Calculated properties

We ran r²SCAN on Hf2TiAuN (No. 123) and found that its calculated SOC-corrected band gap is 0.00 eV.
When ScNiAu2 (No. 119) is calculated with r²SCAN, the calculated SOC-corrected band gap is 0.00 eV.
When Pd8Sn2Bi (No. 12) is calculated with r²SCAN, the calculated SOC-corrected band gap is 0.00 eV.
When La5Ir19P12 (P-62m) is calculated with r²SCAN, the calculated SOC-corrected band gap is 0.00 eV.
We ran r²SCAN on Sc2RhPt5 (No. 55) and found that its calculated SOC-corrected band gap is 0.00 eV.
We ran r²SCAN on AuSb2Se (No. 47) and found that its calculated SOC-corrected band gap is 0.00 eV.
When Bi25O35(AsO4) (No. 1) is calculated with r²SCAN, the calculated SOC-corrected band gap is 0.00 eV.
We ran r²SCAN on Sc3Ir4Al (No. 47) and found that its calculated SOC-corrected band gap is 0.00 eV.
We ran r²SCAN on Hf3Ni2Rh2As4 (No. 6) and found that its calculated SOC-corrected band gap is 0.00 eV.
When Ta3W (Cm) is calculated with r²SCAN, the calculated SOC-corrected band gap is 0.00 eV.
When Pd6SiBi2 (No. 71) is calculated with r²SCAN, the calculated SOC-corrected band gap is 0.00 eV.
When PtTeSe (No. 11) is calculated with HSE, the calculated SOC-corrected band gap is 0.00 eV.
When YCuSn (No. 186) is calculated with HSE, the calculated SOC-corrected band gap is 0.00 eV.
When Hf5FeRu4 (P4/mmm) is calculated with r²SCAN, the calculated SOC-corrected band gap is 0.00 eV.
When RhPt6Au (No. 123) is calculated with r²SCAN, the calculated SOC-corrected band gap is 0.00 eV.
When Ti4W2Si3C3 (No. 15) is calculated with r²SCAN, the calculated SOC-corrected band gap is 0.00 eV.
When AgSn2Se4 (No. 227) is calculated with HSE, the calculated SOC-corrected band gap is 0.00 eV.
When Yb5Ge3 (No. 193) is calculated with r²SCAN, the calculated SOC-corrected band gap is 0.00 eV.
When Y6SnS5 (C2/m) is calculated with HSE, the calculated SOC-corrected band gap is 0.00 eV.
We ran r²SCAN on La2Mg4PtAu (No. 38) and found that its calculated SOC-corrected band gap is 0.00 eV.
We ran r²SCAN on Hf2NiRu (P4/mmm) and found that its calculated SOC-corrected band gap is 0.00 eV.
We ran r²SCAN on SrIrGe (No. 187) and found that its calculated SOC-corrected band gap is 0.00 eV.
When CaIrB (No. 64) is calculated with r²SCAN, the calculated SOC-corrected band gap is 0.00 eV.
We ran r²SCAN on Zr3Au4Zn4 (No. 71) and found that its calculated SOC-corrected band gap is 0.00 eV.
When ScMgAu (No. 194) is calculated with r²SCAN, the calculated SOC-corrected band gap is 0.00 eV.
When Bi2CuSnS5 (No. 36) is calculated with r²SCAN, the calculated SOC-corrected band gap is 0.00 eV.
We ran r²SCAN on HfFe6Sn6 (No. 191) and found that its calculated SOC-corrected band gap is 0.00 eV.
When Y2HfIr4Si3 (No. 115) is calculated with r²SCAN, the calculated SOC-corrected band gap is 0.00 eV.
We ran r2SCAN+rVV10 on Pd2SnTe3 (No. 164) and found that its calculated SOC-corrected band gap is 0.00 eV.
We ran HSE on Au2Pb (No. 227) and found that its calculated SOC-corrected band gap is 0.00 eV. As measured, it has a band gap of 0 eV (a metal, no gap).
We ran r²SCAN on Hg2PuF4 (No. 12) and found that its calculated SOC-corrected band gap is 0.00 eV.
We ran r²SCAN on Au5Zn6 (Immm) and found that its calculated SOC-corrected band gap is 0.00 eV.